Simulation summary

We ran DFT (r2SCAN) on Y12ScIn3 [P4/mmm, tetragonal] and found that its Y 4d partial density of states at the Fermi level per eV per Y atom is 0.84, its Sc 3d partial density of states at the Fermi level per eV per Sc atom is 1.22, its In 5s partial density of states at the Fermi level per eV per In atom is 0.007 and its In 5p partial density of states at the Fermi level per eV per In atom is 0.19.
We ran DFT (r2SCAN) on La3NiIn11 [P4/mmm, tetragonal] and found that its La 5d partial density of states at the Fermi level per eV per La atom is 0.51, its La 4f partial density of states at the Fermi level per eV per La atom is 0.14, its Ni 3d partial density of states at the Fermi level per eV per Ni atom is 0.50, its In 5s partial density of states at the Fermi level per eV per In atom is 0.087 and its In 5p partial density of states at the Fermi level per eV per In atom is 0.28.